First-principles data

Co$_2$Ni$_3$Cu$_2$ in No. 8 by PET-OMat-S (machine-learned potential) => transverse speed of sound in a polycrystal 2.967 km/s, elastic Debye temperature 443.3 K
TaSnS$_4$ in No. 12 by mBEEF (remark: doubtful: it includes the strain energy of another functional's geometry) => formation energy -0.64 eV/atom
AuAgCuIn in No. 156, (11$\bar{2}$0) facet, 8.9 Å thick film by DFT-r2SCAN => work function 4.34 eV
SnInS2Br in P21/m, sheet, 1 layer by WC => electron affinity 4.28 eV
Ta$_4$AlC$_3$ MAX phase, Cl dopant on a C site (site 1 of 2), 16.7% Cl-doped by DFT-r2SCAN (remark: doubtful: a label or description may not fit the structure that was computed) => mean distance from the doped site to its 6 nearest neighbours 2.876 Å
ε-indium monoselenide, Sn dopant on a Se site (site 1 of 2), 1-in-16 replacement by vdW-DF2 (remark: doubtful) => substitution energy 2.16 eV
YWN$_3$ in No. 12, (010) facet, 3.6 Å thick film by DFT-PBEsol => electron affinity 4.38 eV
Au4AgCu2 in Pbam by DFT-r2SCAN => density of states within about 0.4 eV of the Fermi level 0.296 states/eV per atom